Calculated properties

Formula	Space group	Case	Method	Remark	Isotropic ²⁷Al HFCC [MHz]	b(²⁷Al) = (A∥ − A_iso)/2 [MHz]
wurtzite AlN	#186	beryllium–zirconium complex (Be_Al–Zr_Al), charge +1, spin 1/2, about C1 symmetry, nucleus: Al with 4 N at 1.87 to 1.90 Å, 1.89 Å from the atom with the most spin, the lower in isotropic coupling's size of 2 such	DD-PBE0 on HSE06 geometries	the isotropic part lacks core polarization	-27.2	1.06